| compound | symmetry | method | remark | formation energy [eV per atom] |
|---|---|---|---|---|
| NaNbS3 | R3c | PBE | - | -0.90 |
| LiMgPt4 | No. 174 | LAK | doubtful: it includes the strain energy of another functional's geometry | -0.54 |
| WMoTeSe3 | No. 1 | rVV10 | doubtful: it relaxed to a cell whose proportions differ from the given one's by over 8% | -0.40 |
| ScAg2Cd | No. 225 | PBE | - | -0.25 |